Simulation summary

We ran r2SCAN ΔSCF on r2SCAN+rVV10 geometries on a surface Hf atom (bonded to 4 F and 4 O; 2.2 Å below the adsorbate-free surface's top heavy atom) beside intact adsorbed acetic acid on fluorinated (-111) face of monoclinic-phase HfO2 carrying 18.3 fluorine atoms per square nanometer (coverage 0.76 per nm²) (remark: its lab check passed, but had no case like this; the surface is metastable, as it has a lower form; its calibration, in a metal, may not carry over; a bond of the surface opens; less sure for a transition metal in a compound) and found that its Hf 4f7/2 XPS binding energy referred to the vacuum level of the surface before adsorption and calibrated to a single measured peak is 24.72 eV.